crystal  symmetry  system  functional  remark  result  experimental value
HgMgO2  #166  at 8 GPa  G0W0+BSE  doubtful: the reference from which the result counts may be unsound  lowest direct exciton binding energy 0.402 eV  -
F6InNb  #225  -  HSE06+BSE  -  lowest direct exciton binding energy 1.775 eV  -
Br2H4MgO2  #12  on the lattice of MgH4O2I2  HSE06+BSE  -  lowest direct exciton binding energy 0.989 eV; lowest bright exciton energy 4.195 eV; real part of the complex refractive index at 589 nm with excitonic effects 1.734  -
AlB3GaN5  #160  -  HSE06+BSE  -  lowest direct exciton binding energy 0.491 eV; lowest bright exciton energy 4.140 eV; real part of the complex refractive index at 589 nm with excitonic effects 2.185  -
N  P-1  at 2 GPa  G0W0+BSE  -  lowest direct exciton binding energy 4.996 eV; lowest bright exciton energy 11.23 eV; real part of the complex refractive index at 589 nm with excitonic effects 1.399  N2 (solid) at ambient pressure: refractive index 1.22 (at 488 nm, 60 K)
strontium titanate (SrTiO3)  #11  -3% uniaxial strain along [001]  HSE06+BSE  -  lowest direct exciton binding energy 1.776 eV; lowest bright exciton energy 4.360 eV; real part of the complex refractive index at 589 nm with excitonic effects 1.959  unstrained SrTiO3 (cubic, Pm-3m): refractive index 2.41 (mean index)
β-cristobalite SiO2  I-42d  +1.6% biaxial strain in the (001) plane  HSE06+BSE  -  lowest direct exciton binding energy 1.394 eV; real part of the complex refractive index at 589 nm with excitonic effects 1.542  unstrained SiO2 (amorphous): refractive index 1.45 (infrared); unstrained SiO2 (α-quartz, P3121): exciton binding energy 0.6 eV (single crystal, approximate, absorption edge minus first exciton peak)
NaMg2GaO4  I-42m  -  HSE06+BSE  -  lowest direct exciton binding energy 0.687 eV; lowest bright exciton energy 4.190 eV; real part of the complex refractive index at 589 nm with excitonic effects 1.796  -